The band of the C-H stretch of CH3 bonded to N (the 2nd highest in wavenumber of 6 such; 2 modes per cell) at the reacting site after the step Hf(NMe2)4 → Hf(NMe2)3* + NMe2* on AlN(10-10) (bare) (slab model with a cell area of 0.9 nm²) was studied in HSE06-D3(BJ) (remark: the product may have lower forms), where its mean length of the bonds involved in the stretch equals 1.086 Å.